DFT results

r²SCAN+rVV10 gives K2AsH [Cmcm] a maximum phonon wavenumber of 2019 1/cm, a highest zone-center longitudinal optical phonon frequency of 2019 1/cm, an average phonon frequency of 306 1/cm, a Θ_D from the first moment of the phonon DOS of 587 K, a max. phononic bandgap width of 1581 1/cm and a zero-point energy (ZPE) of 56.9 meV per atom.
r2SCAN predicts that Ruddlesden–Popper Ba3Zr2O7 has a maximum phonon wavenumber of 782 1/cm, a highest zone-center longitudinal optical phonon frequency of 678 1/cm, an average phonon frequency of 264 1/cm, a Θ_D from the first moment of the phonon DOS of 506 K, a max. phononic bandgap width of 58 1/cm and a zero-point energy (ZPE) of 49.1 meV per atom.
r²SCAN+rVV10 gives ZnC6H2O4N2·2H2O [P-1] a maximum phonon wavenumber of 3450 1/cm, a highest zone-center longitudinal optical phonon frequency of 3450 1/cm, an average phonon frequency of 956 1/cm, a Θ_D from the first moment of the phonon DOS of 1835 K, a max. phononic bandgap width of 1470 1/cm and a zero-point energy (ZPE) of 177.9 meV per atom.
r2SCAN gives reidite-type hafnium silicate a maximum phonon wavenumber of 1026 1/cm, a highest zone-center longitudinal optical phonon frequency of 1026 1/cm, an average phonon frequency of 476 1/cm, a Θ_D from the first moment of the phonon DOS of 914 K, a max. phononic bandgap width of 106 1/cm and a zero-point energy (ZPE) of 88.6 meV per atom.